Computed values

Within Stillinger-Weber (force field), Zn6S2Te3Se (space group P1) is found to have a shear sound speed (polycrystalline) of 2.564 km s⁻¹ and an elastic Debye temperature θD of 294.0 K.

Within PET-MAD-S 1.6 (machine-learned potential), Be2Cu4SnGeS8 (space group C2) is found to have a shear sound speed (polycrystalline) of 2.933 km s⁻¹ and an elastic Debye temperature θD of 373.8 K.

Ca5MgTeS5 (space group Cm) was studied in SevenNet-l3i5 (machine-learned potential), where its shear sound speed (polycrystalline) equals 2.957 km s⁻¹ and its elastic Debye temperature θD equals 338.7 K.

Within MACE-MPA-0 (machine-learned potential), Ti3Co2IrRh3Al3 (space group Imm2) (remark: doubtful: it relaxed to a cell whose proportions differ from the given one's by over 8%) is found to have a shear sound speed (polycrystalline) of 2.814 km s⁻¹ and an elastic Debye temperature θD of 393.5 K.

Within r2SCAN, Ca3Bi3As2PSe2S (space group P1) is found to have a shear sound speed (polycrystalline) of 2.400 km s⁻¹ and an elastic Debye temperature θD of 265.9 K.

MgY2Ni9 (space group R3m) was studied in PBEsol, where its shear sound speed (polycrystalline) equals 2.971 km s⁻¹ and its elastic Debye temperature θD equals 417.0 K.

Within PET-OMat-S (machine-learned potential), Sc4Ni3PtSe14 (space group R-3m) is found to have a shear sound speed (polycrystalline) of 2.142 km s⁻¹ and an elastic Debye temperature θD of 258.8 K.

KTlS (space group P2_1/m) was studied in PBEsol, where its shear sound speed (polycrystalline) equals 1.393 km s⁻¹ and its elastic Debye temperature θD equals 147.8 K.

Mg3Mn2SnBr18 (space group P-1) was studied in MACE-MPA-0 (machine-learned potential), where its shear sound speed (polycrystalline) equals 1.647 km s⁻¹ and its elastic Debye temperature θD equals 177.5 K.

Within SevenNet-0 (machine-learned potential), Na3AgTe4O14 (space group C2/m) is found to have a shear sound speed (polycrystalline) of 3.350 km s⁻¹ and an elastic Debye temperature θD of 468.9 K.

AgCuAlGaSe4 (space group Pm) was studied in PBEsol, where its shear sound speed (polycrystalline) equals 2.003 km s⁻¹ and its elastic Debye temperature θD equals 236.7 K.

MgSc2SnSi (space group Pmc21) was studied in PET-OMat-S (machine-learned potential), where its shear sound speed (polycrystalline) equals 3.329 km s⁻¹ and its elastic Debye temperature θD equals 398.0 K.

Ni9Pb2Ge (space group P-3m1) was studied in PET-OMat-S (machine-learned potential), where its shear sound speed (polycrystalline) equals 2.350 km s⁻¹ and its elastic Debye temperature θD equals 333.7 K.

Within GAM, Zn2AlGa3Se8 (space group R-3m) is found to have a shear sound speed (polycrystalline) of 2.060 km s⁻¹ and an elastic Debye temperature θD of 239.4 K.

TaMo7W (space group Imm2) was studied in SevenNet-0 (machine-learned potential), where its shear sound speed (polycrystalline) equals 1.605 km s⁻¹ and its elastic Debye temperature θD equals 214.8 K.

Within EAM (force field), Ni5Co5Cu (space group Cm) is found to have a shear sound speed (polycrystalline) of 2.879 km s⁻¹ and an elastic Debye temperature θD of 430.2 K.